Simulation summary

Formula  Space group  System  Theory  Remark  Result  expt.
CaMg2CdN2I2  Cmm2  -  PBEsol  -  energy of mixing from Mg3CdN2I2 and Ca3CdN2I2 in the Cmm2 structure -5.505 meV/atom  -
elpasolite-type Cs2AgInF6  -  O_F, 16.7% O substitution  mBJ  -  calculated widest gap near the Fermi level 2.480 eV; calculated gap between filled and empty levels 1.166 eV  -
zinc-blende ZnSe  F-43m  -  LDA+U  -  calculated smallest direct gap 1.192 eV  band gap 2.8 eV (bulk)
Li16Nb2N8O  R-3  -  HSE06@PBE  -  calculated widest gap near the Fermi level 4.549 eV; calculated gap between filled and empty levels 4.549 eV  -
Ga2CS  Cm  Zn_Ga (3-fold site), +3.6% biaxial strain in the (10-10) plane (indexed on the ordered cell), 1 in 16  BLYP+U  doubtful  net spin moment of the cell 0.297 μB; largest spin moment on one atom 0.041 μB  -
ZrTi3Si4  Cmc2_1  As_Si (site 3 of 3), 1/16 substitution  AM05  doubtful: it includes the strain energy of another functional's geometry  substitution energy 0.40 eV  -
SiGe  P3m1  (11-20) surface, hydrogen-terminated film, 8.0 Å thick  LDA  -  calculated smallest direct gap 1.078 eV  -
InGaSeTe  R3m  atomically thin sheet, 3 layers thick  HSE06  -  calculated smallest direct gap 0.767 eV  -
Ba2CaZr3O9  Amm2  -  PBE  doubtful  lattice constant c 17.97 Å  -
AgO4I  I-42m  S_I, 1/4 substitution  SevenNet-l3i5+D3(BJ) (machine-learned potential)  -  substitution energy -4.40 eV  -
ZrTi5N6  C2/m  (010) surface, 9.2 Å thick film  r²SCAN+rVV10  doubtful: it includes the strain energy of another functional's geometry  surface energy 3.21 J/m2  -
quartz (SiO2)  P3_221  (0001) surface, 5.4 Å thick film  PET-OMat-S (machine-learned potential)  -  surface energy 2.23 J/m2  SiO2 (quartz, P3121): mean surface energy 0.78 J/m² (powder)
VMoN2  P-3m1  neutral H_i, 36-atom host supercell  PBEsol  -  density of states within about 0.4 eV of the Fermi level 0.453 states/eV per atom  -
PbGe  R-3m  (11-20) surface, 6.9 Å thick film  PBE  doubtful  density of states within about 0.2 eV of the Fermi level 0.363 states/eV per atom  -
Co2CSe  Pmn21  (100) surface, 8.3 Å film  PBE  -  work function 5.13 eV  -
InAlSe2  -  sheet  HSE06@PBE  -  calculated band gap 2.76 eV  -